With DD-PBE0 on HSE06 geometries, we obtain for substitutional cadmium in diamond cubic Si [Fd-3m] (charge -1, spin 1/2, about Cs symmetry, nucleus: Si with 4 Si at 2.36 Å, 5.84 Å from the atom with the most spin, mean of 2 alike) (remark: sensitive to the k-mesh; the isotropic part lacks core polarization) an isotropic hyperfine interaction with the ²⁹Si nucleus of -7.53 MHz and a ²⁹Si anisotropic hyperfine parameter b (with A∥ = a + 2b) of -1.93 MHz.
Calculations on Pb on Ga's site in β-Ga2O3 [C2/m] (charge +1, on the Ga site with 6 O at 1.94 to 2.07 Å) with r2SCAN meta-GGA (remark: such values missed their lab check) yield an initial-state O 1s core-level binding-energy shift relative to the perfect crystal (single atom 2.1 Å from the defect center, lower value of the 2 inequivalent sites at that distance) of 0.76 eV, an initial-state O 1s core-level binding energy shift relative to the pristine crystal, averaged over 2 atoms at 2.1 Å from the defect center (higher value of 2 inequivalent site types at that distance) of 0.92 eV, an initial-state O 1s core-level shift (CLS) in binding energy vs. pristine bulk, mean over 3 atoms 2.2 Å from the defect centre of 0.74 eV and an O 1s initial-state CLS (binding-energy scale, perfect-crystal reference) of one atom at a distance of 3.3 Å from the defect centre of 0.57 eV.